{"compound": "C20H18F4N2NiO6", "space_group": "P-1, #2", "method": "r2SCAN+rVV10", "conduction-band effective mass [m0]": 4.80}